{"compound": "H-passivated Si(100)-2×1 (one H on every dimer atom) after H-to-Br exchange at an areal density of 0.8 nm⁻²", "system": "recoil ejection of Br from the surface, 1.18 nm² slab at 0 K, outermost Br with 1 bond to substrate Si, launched at 4.922 eV along the outward normal, single run", "method": "r2SCAN molecular dynamics", "bromine height increase Δh at 16.19 fs [Å]": 0.54, "bromine height increase Δh at 33.79 fs [Å]": 1.05, "bromine height increase Δh at 53.59 fs [Å]": 1.54, "bromine height increase Δh at 77.79 fs [Å]": 2.01, "bromine height increase Δh at 110.79 fs [Å]": 2.52}